Calculated properties

Formula; System; Theory; Remark; Result
Sb_2 cluster on the clean NiAl(110) surface; lowest form found, unreacted with the surface; RPBE; the same calculation in r2SCAN+rVV10 missed its lab check; "energy gain per atom on clustering of isolated adatoms (positive if clustering is favourable) 0.05 eV; E_(N−1) + E_1 − E_N (adsorbed clusters and isolated adatom) 0.09 eV; average binding energy per atom of the supported cluster, free-atom reference (positive = bound) 3.03 eV"
the reaction ScCl3(g) + 7/2 Si2Cl6(g) → ScSi(s) + 6 SiCl4(g); -; optB88-vdW//rev-vdW-DF2; this method missed its lab check, putting depositions too far uphill; "reaction energy from total electronic energies 0.35 eV; Δ_rG at 200 °C, p_i = 1 bar for every gas -0.17 eV; Δ_rG at 300 °C, p_i = 1 bar for every gas -0.26 eV; Δ_rG at 400 °C, p_i = 1 bar for every gas -0.33 eV"
gas-phase oxidative addition Rh(C₂H₄)₂(acac) + GeH₄ → RhH(C₂H₄)₂(GeH₃)(acac); acac: acetylacetonate; ωB97X-D3(BJ); -; "ΔS‡ (298 K, 1 bar, singlet path, vs. separated reactants) -147.2 J/(mol K); ΔZPVE from the separated reactants to the singlet TS 5.9 kJ/mol"
diamond (C); Be–N defect pair (Be_C–N_C), in its lowest form at each charge; HSE; -; "defect level E(0/-1) − E_v, hydrostatic strain with ΔV/V₀ = -1.5% 1.236 eV; defect level E(0/-1) − E_v, hydrostatic strain with ΔV/V₀ = +1.5% 1.255 eV; E_v-referenced 0/-1 charge-state transition energy at -2% biaxial strain in the (001) plane, most favourable orientation 1.199 eV; E_v-referenced 0/-1 charge-state transition energy at +2% biaxial strain in the (001) plane, most favourable orientation 1.110 eV; ε(0/-1) − E_VBM for the lowest-energy orientation under [110] uniaxial stress at -1% strain 1.240 eV; ε(0/-1) − E_VBM for the lowest-energy orientation under [110] uniaxial stress at +1% strain 1.219 eV"